First-principles data

rutile RuO$_2$
functional: WC
remark: doubtful: it includes the strain energy of another functional's geometry
enthalpy of formation: -1.11 eV per atom
expt.: formation enthalpy = -72.8 kcal/mol, or -1.05 eV/atom (298 K)

AlNbO$_4$ (C2/c, No. 15)
functional: SOGGA
remark: doubtful: it includes the strain energy of another functional's geometry
enthalpy of formation: -2.82 eV per atom

Sr$_2$MgIr$_4$Sn$_3$ (P$\bar{4}$m2, No. 115)
functional: MACE-MPA-0 (machine-learned potential)
enthalpy of formation: -0.46 eV per atom

CdPb4TeSSe3 (Pm, monoclinic)
functional: GAM
remark: doubtful: it includes the strain energy of another functional's geometry
enthalpy of formation: -0.29 eV per atom

Ba9Ga4 (I4/m)
functional: r2SCAN+SOC
remark: doubtful: it includes the strain energy of another functional's geometry
enthalpy of formation: -0.28 eV per atom

ordered GeSe$_{0.25}$Te$_{0.125}$S$_{0.625}$ (Cm, No. 8)
functional: PBEsol
enthalpy of formation: -0.23 eV per atom

ZrIr2Cu (P4/mmm)
functional: HSE06
enthalpy of formation: -0.62 eV per atom

Bi2Sb4Se3Te6 (Cm)
functional: PET-MAD-S 1.6+D3(BJ) (machine-learned potential)
enthalpy of formation: -0.26 eV per atom

InGaAlB$_2$Sb$_5$ (Cm, No. 8)
functional: PET-MAD-S 1.6 (machine-learned potential)
enthalpy of formation: 0.12 eV per atom

Sc$_3$RuCoAl$_3$Ga (P$\bar{6}$, No. 174)
functional: PBEsol
enthalpy of formation: -0.61 eV per atom

Cs$_2$PbO$_2$ (P$\bar{1}$, No. 2)
functional: optB88-vdW
remark: doubtful: it includes the strain energy of another functional's geometry
enthalpy of formation: -1.53 eV per atom

WGe$_2$ (I4/mmm, No. 139)
functional: PET-OMAD-S (machine-learned potential)
enthalpy of formation: -0.03 eV per atom

HfPTe (Immm, No. 71)
functional: PBEsol
enthalpy of formation: -0.91 eV per atom

Sr$_2$SbBr (I4$_1$/amd, No. 141)
functional: r²SCAN
enthalpy of formation: -1.78 eV per atom

ordered CaBiO$_2$I$_{0.25}$Br$_{0.75}$ (Cm, No. 8)
functional: PBEsol
enthalpy of formation: -2.02 eV per atom

HfTiSnSe$_6$ (Cm, No. 8)
functional: r2SCAN+D3(BJ)
enthalpy of formation: -1.06 eV per atom

ordered PbSe$_{0.125}$S$_{0.625}$Te$_{0.25}$ (Fmm2, No. 42)
functional: PBEsol
enthalpy of formation: -0.46 eV per atom

IrPt7Ni2 (Cm)
functional: r²SCAN
remark: doubtful: it includes the strain energy of another functional's geometry
enthalpy of formation: -0.02 eV per atom

IrPt$_3$B$_8$ (Fmm2, No. 42)
functional: RPA@r2SCAN
enthalpy of formation: 0.18 eV per atom

RuCu$_2$Al$_6$ (P$\bar{3}$m1, No. 164)
functional: r²SCAN
enthalpy of formation: -0.26 eV per atom

Ba3Mg2Zn (P4/mmm)
functional: vdW-DF2
remark: doubtful: it includes the strain energy of another functional's geometry
enthalpy of formation: -0.18 eV per atom

B$_6$P$_5$N (P$\bar{6}$2m, No. 189)
functional: rev-vdW-DF2
enthalpy of formation: -0.08 eV per atom

Ni$_2$Cu$_3$Al$_3$ (P$\bar{6}$2m, No. 189)
functional: LDA
remark: doubtful: it includes the strain energy of another functional's geometry
enthalpy of formation: -0.37 eV per atom

Ru2CoAl3 (P-3m1)
functional: SOGGA
remark: doubtful: it includes the strain energy of another functional's geometry
enthalpy of formation: -0.61 eV per atom

NaAgBi$_2$W$_4$O$_{16}$ (Cm, No. 8)
functional: r²SCAN
enthalpy of formation: -2.03 eV per atom

ordered Ga$_{0.8}$Al$_{0.2}$P$_{0.8}$Sb$_{0.2}$ (Cm, No. 8)
functional: HSE06
enthalpy of formation: -0.46 eV per atom

Co$_2$PdNiGe$_8$ (C2, No. 5)
functional: PBEsol
enthalpy of formation: -0.24 eV per atom

ordered Ga$_{0.25}$Al$_{0.75}$As$_{0.5}$P$_{0.5}$ (Pm, No. 6)
functional: PET-OMAD-S+D3(BJ) (machine-learned potential)
enthalpy of formation: -0.40 eV per atom

NbAu2 (P6/mmm)
functional: BLYP
remark: doubtful: it includes the strain energy of another functional's geometry
enthalpy of formation: -0.04 eV per atom

Hf4Fe4Ir2Rh2Al3In (Fmm2)
functional: PET-OMat-S (machine-learned potential)
enthalpy of formation: -0.64 eV per atom

ordered In$_{0.25}$Ga$_{0.75}$Se$_{0.75}$S$_{0.25}$ (Pm, No. 6), 2D form, 1 ML
functional: PET-OMat-S+D3(BJ) (machine-learned potential)
enthalpy of formation: -0.50 eV per atom

NbRh (P2/m, No. 10)
functional: r²SCAN
enthalpy of formation: -0.44 eV per atom